Calculated properties

Crystal, System, Method, Remark, Thermochemical threshold at 0 K [eV]
the gas-phase ion-pair formation e⁻ + GeCl3(hfac) → GeCl2(hfac)⁺ + Cl⁻ + e⁻, hfac: hexafluoroacetylacetonato, r²SCAN-D4//ωB97X-D3(BJ), not checked against measurements, 6.70
gas-phase DEA channel SbCl3(thf) + e⁻ → SbCl2(thf)⁻ (weakly bound fragment complex) + Cl, thf: tetrahydrofuran, PBE0-D3(BJ)//ωB97X-D3(BJ), not checked against measurements, 1.63